Computed values

Task: estimate the DFT (r2SCAN) result for TlSe-type InGaTe2 (I4/mcm) (-1% biaxial strain in the (100) plane).
Answer: calculated band gap 0.00 eV